We ran PBEsol on copper bismuth sulfide (Cu₂BiS₃) in P2₁/c (ε = +1.5% along [100], all other strain components zero) and found that its average nearest-neighbor distance is 2.266 Å, its smallest first-neighbour distance of sulfur is 2.122 Å and its longest S bond length in the first coordination shell is 2.286 Å. We ran PBE+D3(BJ) on hafnium zirconium niobium sulfide (HfZrNbS₆) in P3m1 (strained +2.4% in shear between [11̄00] and [112̄0]) and found that its average nearest-neighbor distance is 2.512 Å, its smallest first-neighbour distance of hafnium is 2.511 Å and its longest Hf bond length in the first coordination shell is 2.530 Å. When zirconium titanium telluride (Zr₆TiTe₂) in P6̄2m (with the lattice vectors of Zr₆NiTe₂) is calculated with LDA, the average nearest-neighbor distance is 2.786 Å and the mean Ti-site bond distance (CN = 6) is 2.617 Å. We ran PBEsol on indium gallium oxide (InGa₃O₆) in Pc (with the lattice vectors of Al₃InO₆) and found that its average nearest-neighbor distance is 1.915 Å and its mean Ga-site bond distance (CN = 6) is 1.957 Å. When a nanosheet of MoS₂ (molybdenum disulphide) (in-plane uniaxial ε = +1.5%, ⊥ shortest lattice translation, other dimensions kept constant) is calculated with PBE, the average nearest-neighbor distance is 2.414 Å, the distance between the outermost atomic planes is 3.110 Å, the smallest first-neighbour distance of sulfur is 2.414 Å and the longest S bond length in the first coordination shell is 2.425 Å. When Ti₂CS₂ in I4/mmm (with the lattice vectors of Hf₂CS₂) is calculated with r2SCAN+D3(BJ), the average nearest-neighbor distance is 2.345 Å and the mean Ti-site bond distance (CN = 2) is 2.162 Å. We ran PBEsol on LaLuO₃ (lanthanum lutetium oxide) in P2₁/m (+2% biaxial (001) strain at constant perpendicular cell length) and found that its average nearest-neighbor distance is 2.232 Å, its smallest first-neighbour distance of oxygen is 2.170 Å and its longest O bond length in the first coordination shell is 2.467 Å. When TlBiSe₂ (thallium bismuth selenide) in R3̄m (with the lattice vectors of TlBiS₂) is calculated with r²SCAN, the average nearest-neighbor distance is 2.965 Å and the mean Se-site bond distance (CN = 6) is 3.021 Å. When gallium vanadium nitride (Ga₃V₃N₈) in P6̄ (+2% biaxial (0001) strain at constant perpendicular cell length) is calculated with PBEsol, the average nearest-neighbor distance is 1.807 Å, the smallest first-neighbour distance of gallium is 1.858 Å and the longest Ga bond length in the first coordination shell is 2.029 Å. We ran PBE on yttrium scandium indium nitride (Y₂Sc₂InN₅) in R3m (-4.5% biaxial (112̄0) strain at constant perpendicular cell length) and found that its average nearest-neighbor distance is 2.236 Å, its smallest first-neighbour distance of scandium is 2.180 Å and its longest Sc bond length in the first coordination shell is 2.290 Å. We ran rev-vdW-DF2 on CdSnTeSe in P6̄m2 (with the lattice vectors of CdGeTeSe) and found that its average nearest-neighbor distance is 2.770 Å and its mean Sn-site bond distance (CN = 4) is 2.855 Å. We ran PBEsol on In5P3As2 in R3m (+2.4% biaxial strain in the (0001) plane, other dimensions held) and found that its average nearest-neighbor distance is 2.597 Å, its smallest first-neighbour distance of phosphorus is 2.571 Å and its longest P bond length in the first coordination shell is 2.616 Å.